Calculated properties

K₃OBr (space group P4/mbm, no. 127), (100) surface plane, 18.2 Å slab; DFT-PBEsol; computed E_gap: 0.70 eV
Sb₂S₂Te (space group R3̄m, no. 166), isolated sheet, thickness of 2 layers; r²SCAN+D3(BJ); computed E_gap: 1.10 eV